Calculated properties

Q: What does PBEsol on HSE06 geometries give for an yttrium-on-zirconium substitution adjacent to a germanium-on-zirconium substitution in m-zirconium dioxide (charge 0, spin 1/2, about C1 symmetry, nucleus: Zr with 7 O at 2.07 to 2.21 Å, 2.18 Å from the atom with the most spin) (remark: a lower, rearranged state exists; the isotropic part is numerically unsure by about 3 MHz; the isotropic part lacks core polarization)?
A: The isotropic ⁹¹Zr HFCC is 5.18 MHz.

Task: estimate the DD-PBE0 on HSE06 geometries result for Si on Hf's site next to interstitial O in HfZrO4 [Pc] (polar orthorhombic phase, Hf and Zr in alternate (001) planes, charge -1, spin 1/2, about C1 symmetry, nucleus: Zr with 8 O at 2.13 to 2.45 Å, 2.29 Å from the atom with the most spin) (remark: this charge is never the stable one; the isotropic part is numerically unsure by about 3 MHz; the isotropic part lacks core polarization).
Answer: isotropic ⁹¹Zr HFCC 9.97 MHz